First-principles data

Within DFT-PBEsol, rhombohedral Ag1 As1 Ba2 [R3m] is found to have a mh* (harmonic average over directions) of 0.890 mₑ, a Voigt–Reuss–Hill shear modulus of 11.12 GPa, a VRH-averaged elastic modulus E of 28.69 GPa, an elastic stiffness constant C11 of 38.23 GPa and an elastic stiffness constant C12 of 18.45 GPa.

Within rVV10, CaMnBr4Cl2 [C2] (remark: doubtful) is found to have a mh* (harmonic average over directions) of 0.943 mₑ.

trigonal ordered FrZn₀.₅Cd₀.₅I₃ [P3̄m1] was studied in r2SCAN+SOC, where its mh* (harmonic average over directions) equals 0.786 mₑ.

Within DFT (r2SCAN), LiMgHgP [F-43m] is found to have a mh* (harmonic average over directions) of 0.103 mₑ.

Within HLE16, rhombohedral Lu2 Mg1 O6 Ti1 [R3̄] is found to have a mh* (harmonic average over directions) of 1.142 mₑ.

Within r2SCAN+D3(BJ), trigonal Ca1 Na2 S2 [P3̄m1] is found to have a mh* (harmonic average over directions) of 1.489 mₑ.

trigonal ordered Cs₀.₅K₀.₅NaTe [P3̄m1] was studied in WC, where its mh* (harmonic average over directions) equals 0.619 mₑ.

triclinic Cd1 S2 Se4 Zn5 [P1] was studied in DFT (LDA), where its mh* (harmonic average over directions) equals 0.234 mₑ.

Within DFT (r2SCAN), tetragonal Al1 Nb1 O4 [I4̄m2] is found to have a mh* (harmonic average over directions) of 2.851 mₑ.

rhombohedral Mg1 O6 Sc2 Sn1 [R3] was studied in DFT (LDA) (remark: doubtful), where its mh* (harmonic average over directions) equals 5.749 mₑ.

Within DFT (LDA), CsSbS2 [R3m] is found to have a mh* (harmonic average over directions) of 1.259 mₑ.

Within SCAN, AlInSi2O7 [C2] is found to have a mh* (harmonic average over directions) of 2.305 mₑ.

tetragonal Ag1 Al2 K1 S4 [I4̄2m] was studied in DFT (r2SCAN) (remark: doubtful), where its mh* (harmonic average over directions) equals 2.067 mₑ.

Within DFT-PBEsol, tetragonal Nb1 O4 Y1 [I4₁/amd] is found to have a mh* (harmonic average over directions) of 1.493 mₑ, a Voigt–Reuss–Hill shear modulus of 42.61 GPa, a VRH-averaged elastic modulus E of 115.7 GPa, an elastic stiffness constant C11 of 236.0 GPa and an elastic stiffness constant C12 of 70.77 GPa.

pseudocubic Si3P4 [P-43m] was studied in LMBJ, where its mh* (harmonic average over directions) equals 0.333 mₑ.

hexagonal C1 F1 O3 Rb1 Sr1 [P6̄m2] (keeping the KSrCO₃F lattice) was studied in MS2 (remark: doubtful), where its mh* (harmonic average over directions) equals 2.000 mₑ.